Calculated properties

Formula, Symmetry, Case, Theory, Remark, Calculated direct band gap [eV]
AlBiTe₃, P2₁/m, "(001) surface plane, thickness t = 21.4 Å", DFT-PBEsol, doubtful: the gap is so narrow that the bands may be crossed or inverted, 0.170
Na2LiRhH6, Fm-3m, "(110) surface, 5.1 Å film", MS-B86bl, "doubtful: the run may have ended in a false, metastable or unconverged electronic or spin state", 2.800
LaOH, F-43m, -, DFT-PBEsol, -, 3.591
MgZnSi2O6, C2/c, "(001) surface, 9.9 Å film", N12, -, 2.797
GaCuZrSe₃, Cmcm, "(110) surface plane, thickness t = 10.8 Å", HSE12s, -, 1.356
InKGe₂O₆, C2/c, -, HISS, -, 5.546
Pb₃S₂Se, C2/c, "(010) surface plane, thickness t = 19.0 Å", DFT-HSE06, -, 0.659
GaHg₂CsSe₄, -, "(001)-oriented film, ~9 Å thick, indexed on the ordered crystal's axes", HISS, -, 3.054